Formula  System  Theory  Remark  Result
F⁻ production by DEA to gas-phase HfH₂F with HfH₂ as the neutral fragment  -  PBE0-D3(BJ)//ωB97X-D3(BJ)  not checked against measurements; a structure keeps a stray imaginary mode  thermochemical onset at 0 K 3.77 eV
gas-phase RhH(CO)₃ + SiH₂Cl₂ → RhH(SiH₂Cl)Cl(CO)₃ oxidative addition transition state  singlet PES  ωB97X-D3(BJ)  -  imag. freq. (abs. value) 156 cm^-1; Hirshfeld group charge Q of the atoms originating from the first reactant 0.16 e
melt-quenched amorphous InGaZnO₄ (quench rate 3 K/ps)  In atom (with a share of the trapped electrons; neighbours O at 2.06, 2.11, 2.14 and 2.25 Å; nearest metal Ga at 2.77 Å; 1.98 Å from the defect) at an O vacancy (charge 0; the missing O was bonded to 2 In, 1 Ga and 1 Zn; nearest metals Ga at 1.5 Å, Zn at 1.8 Å, In at 2.0 Å, In at 2.5 Å and Zn at 3.3 Å)  LAK on r2SCAN geometries  such values missed their lab check, which had only other elements; a learned potential made the glass  C_Q (e²qQ/h) of ¹¹⁵In 128 MHz; η (EFG) 0.53
Nb/1T-PtS₂ monolayer with one upper-face S monovacancy (one Nb atom, no substrate)  -  RPBE on r2SCAN+rVV10 geometries  not checked against measurements; a trap on the path costs more to leave; from below, a trap on the path costs more to leave; assumes that the spin changes freely  out-of-plane diffusion barrier across the sheet from the top side, from the landing site 0.60 eV; activation energy for passing through the sheet from below, starting from the landing site 0.04 eV
amorphous gallium zinc oxide with an atomic Ga:Zn ratio of 2:1  O atom (bonded to 3 Ga at 1.85 to 1.91 Å), defect-free quenched configuration #1  HSE06 on r2SCAN geometries  such values missed their lab check; a learned potential made the glass  nuclear quadrupole coupling constant C_Q of ¹⁷O 5.38 MHz
PH3 adsorbed on bare GaAs(110)  coverage 0.74 per nm², intact  HSE06-D3//r2SCAN+rVV10  the same calculation in r2SCAN+rVV10 missed its lab check  adsorption energy (negative if bound) -0.96 eV
rocksalt Al₀.₆₇Sc₀.₃₃N co-doped with 8.33% Be on the cation sublattice and 8.33% O on the anion sublattice  fully relaxed, single Al₂₈Sc₁₆Be₄N₄₄O₄ SQS  r2SCAN+rVV10  -  CN_eff(N) 5.3; d_mean(N), bond length 2.050 angstrom; CN_eff(O) 4.4; d_mean(O), bond length 2.070 angstrom
process e⁻ + WCl₂(NH₂) → WCl₂ + NH₂⁻ (dissociative attachment, gas phase)  -  ωB97M-V//ωB97X-D3(BJ)  not checked against measurements; a ground state's spin is unsure  thermochemical onset at 0 K 3.62 eV
hydroxylated rutile SnO₂ (110) surface with terminal and bridging OH densities of 4.7 and 4.7 nm⁻² respectively  reaction OH* + MeSO3H → O3SMe* + H2O (surface group's replacement), slab model with a 1.29 nm² lateral cell  transition-state theory on HSE06-D3(BJ)//r2SCAN+rVV10  not checked against measurements; sensitive to the slab's thickness  log k (base 10, s⁻¹) relative to an intermediate as the starting state, T = 400 °C 7.4
In-Ga-Zn oxide (amorphous, 4:2:3 metal atomic ratio)  O atom (neighbours Ga at 1.84 Å (which has 4 O), Ga at 1.86 Å (4 O), Ga at 1.94 Å (5 O)), quenched structure 4, no defects, broadening of 1 eV, energy axis shifted so the ZnO peak matches experiment  LAK with a full core hole on r2SCAN geometries  such values missed their lab check; a learned potential made the glass  oxygen K-edge XAS onset (0.25 Mb cross-section threshold) 532.85 eV; O K-edge absorption centroid position in the 528–548 eV window 538.94 eV; energy of the 1st of 2 peaks in the oxygen K-edge X-ray absorption spectrum 535.8 eV; O K-edge XAS peak position (peak 2 of 2) 540.5 eV
hydroxylated wurtzite ZnO(10-10), with 3.0 terminal OH, 3.0 bridging OH and 3.0 H2O per nm²  -  PBEsol ΔSCF on r2SCAN+rVV10 geometries  -  E_B(O 1s) (interior site ~6 Å deep, E_vac = 0, calibrated to one experimental line) 535.05 eV
[Cu(NO₃)(OH)]⁻(aq)  linear, singlet, ligand bound by 1 O; ligand, in any protonation state: nitrate  B3LYP-D4/C-PCM with no outer waters  -  Cu–O bond distance to the ligand 1.910 angstrom; r(Cu-OH) 1.840 angstrom
gas-phase dissociative ionization e⁻ + Si(OH)(OtBu)3 → Si(OtBu)3⁺ + OH + 2 e⁻  -  B2GP-PLYP-D3(BJ)//ωB97X-D3(BJ)  not checked against measurements  thermochemical onset at 0 K 11.10 eV
zinc-blende BP  B-site Mo (Mo_B), net charge: +1, unpaired electrons: 2, free-carrier scattering omitted  PBEsol (partly with r2SCAN force constants) + T-matrix and Boltzmann transport  the same calculation in r2SCAN missed its lab check on dopants that give free carriers; leaves out scattering by the defect's spin or reorientation; from a small supercell, whose images affect the defect strongly  k_L (300 K, defect conc. 1e17 cm⁻³) 489 W/(m·K); κ_L at room temperature with 1 × 10¹⁸ defects/cm³ 455 W/(m·K); lattice thermal conductivity at room temperature for a defect concentration of 1 × 10¹⁹ cm⁻³ 319 W/(m·K); lattice contribution to the thermal conductivity at room temperature with 1 × 10²⁰ defects per cm³ 125 W/(m·K)
the reactant complex of the gas-phase abstraction AlH(CH3)2 + OH → AlH(CH2)(CH3) + H2O  doublet  ωB97X-D3(BJ)  -  d(C–H) for the bond broken by the reaction 1.09 angstrom; Mayer bond index of the C-H bond that the reaction cleaves 0.95; distance between the O and H atoms that become bonded in the reaction 3.11 angstrom; Mayer bond order for the oxygen–hydrogen bond established in the course of the reaction 0.00
a-SiO₂ with a surface OH coverage of 4.1 per nm²  reaction imidazole → N2C3H3* + H* (by N-H scission, opening one of the surface's Si-O bonds), 1.45 nm² of surface per supercell  rev-vdW-DF2//r2SCAN+rVV10  not checked against measurements; one patch of a glass that a learned potential made; the slab has a lower form  reaction energy with the products still adsorbed, referenced to the separated reactants -0.05 eV